The Zr-Lu pair (ZrHf–LuHf) in monoclinic hafnium(IV) oxide [P2₁/c] (charge 0, spin 1/2, about C1 symmetry, nucleus: Hf with 7 O at 2.04 to 2.20 Å, 2.11 Å from the atom with the most spin) was studied in HSE, where its Voronoi atomic spin population ρ equals -0.015 electrons, its integrated s spin density inside the atomic PAW sphere equals -0.001 electrons, its N_p↑ − N_p↓ in the atom's PAW sphere equals -0.001 electrons and its atomic d spin population ρ_d (PAW sphere) equals -0.016 electrons.
The B-B pair (BSi–BC) in 3C-carborundum [F4̄3m] (3C polytype, charge -1, spin 1/2, about C3v symmetry, nucleus: Si with 4 C at 1.89 to 1.90 Å, 4.66 Å from the atom with the most spin, mean of 3 alike) was studied in PBEsol on HSE06 geometries, where its Voronoi atomic spin population ρ equals 0.020 electrons.
The S-Ga pair (SSi–GaSi) in diamond cubic elemental silicon [Fd3̄m] (charge 0, spin 1/2, about C3v symmetry, nucleus: Si with 4 Si at 2.36 Å, 5.88 Å from the atom with the most spin, mean of 3 alike) was studied in HSE (remark: probably depends on the cell's size), where its Voronoi atomic spin population ρ equals 0.004 electrons, its integrated s spin density inside the atomic PAW sphere equals 0.002 electrons and its N_p↑ − N_p↓ in the atom's PAW sphere equals 0.001 electrons.